* BaSrMgAsP (Cmc21): r2SCAN+rVV10 m*_DOS (electrons) 0.47 m₀, conduction band effective density of states N_c at 300 K 8.2e+18 per cm³, energy separation between the two lowest conduction bands 1.00 eV, hole effective mass m_p* 0.69 m₀, hole DOS mass m_dh 0.81 m₀, effective density of states in the valence band at 300 K 1.8e+19 per cm³
* Ca2PtScO6 (P21/c): r²SCAN magnetization 0.098 T, spin polarization P at the Fermi energy -90 %
* NaAu(NO3)4 (P21/c, No. 14): r²SCAN d_NN(N–O) 1.21 angstrom, d_NN(Au–O) 2.00 angstrom, d_NN(Na–O) 2.42 angstrom
* SnSeS (C2/m, No. 12): r2SCAN+rVV10 incompressibility 32 GPa